{"formula": "hydrogen interstitial in melt-quenched amorphous InGaZnO4 (3 K/ps)", "case": "averaged over the O sites of 2 In + 2 Zn type", "xc": "DFT-r2SCAN", "remark": "a learned potential made the glass; not checked against measurements", "energy relative to the average O site (charge +1) [eV]": -0.05}